Simulation summary

Compound  Case  Method  Remark  Result
amorphous phase of InGaZnO4 (270 K/ps quench)  O atom (bonded to 2 In and 1 Zn at 1.94 to 2.17 Å), defect-free, quenched sample 8  LAK on r2SCAN geometries  such values missed their lab check; a learned potential made the glass  ¹⁷O quadrupolar coupling constant C_Q 3.96 MHz
(101) surface of α-cristobalite SiO2 with 4.9 Q³ silanols/nm²  band of the skeletal bend at Mo bonded to five C and O (mixed with the skeletal bend at C bonded to Mo and O; one mode per cell) at the reacting site after the step Mo(CO)6 → Mo(CO)5* + CO, 1.6 nm² cell  rev-vdW-DF2  such values missed their lab check in r2SCAN+rVV10; the product may have lower forms  wave number (harmonic) 623 cm-1
clean Ru(0001)  reaction [C7H5O]* + Ru(tmm)(CO)3 → [C7H5O]Ru(tmm)(CO)2* + CO (Ru(tmm)(CO)3 = tricarbonyl(trimethylenemethane)ruthenium) at a full inhibitor layer of benzaldehyde (bound by benzaldehyde → C7H5O* + ½ H2; 2.5 per nm²), 1.57 nm² cell  r2SCAN+rVV10  an unconfirmed saddle  q_Bader of the reacting O atom at the transition state -1.17 e; q_Bader of the reacting Ru atom at the transition state 0.87 e; q_Bader of the reacting C atom at the transition state 1.14 e